Calculated properties

| formula | symmetry | theory | magnetization M [μB/atom] |
|---|---|---|---|
| NbWB2 | Amm2 | DFT-r2SCAN | 0.00 |